Simulation summary

[r²SCAN+rVV10] clean Cu(100), surface Cu atom (bonded to 8 Cu, and to O of the adsorbate; 0.1 Å above the adsorbate-free surface's top heavy atom; one of 2 alike) beside intact adsorbed acetylacetone (enol), surface concentration Γ = 0.99 nm⁻²: shortest Cu–Cu bond length = 2.48 Å, largest bonded Cu–Cu distance = 2.67 Å, Cu–O bond length to the adsorbate = 2.10 Å